Within DD-r2SCAN, Be on Al's site next to Zn on Al's site in wurtzite AlN in P63mc (in its lowest form at each charge) (remark: the spin is unsure; not checked against measurements) is found to have a lowest principal value of the force dipole tensor at defect charge q = 0 (positive when it dilates the crystal) of 2.6 eV, a second-largest principal component of the elastic dipole tensor for charge state 0 (positive if the defect expands the lattice) of 3.6 eV and a maximum eigenvalue of the elastic dipole tensor P_ij for q = 0 (positive = expansive) of 4.0 eV.
rock salt Zn0.67Mg0.33O with Zr on 2.08% of the cation sites and compensating vacancies on 2.08% of the cation sites (stress-free, one quasi-random Zn30Mg16ZrO48 cell) was studied in r2SCAN+rVV10, where its average QTAIM atomic charge of Zn equals 1.32 e, its average QTAIM atomic charge of Mg equals 1.75 e, its average QTAIM atomic charge of Zr equals 2.61 e and its average QTAIM atomic charge of O equals -1.47 e.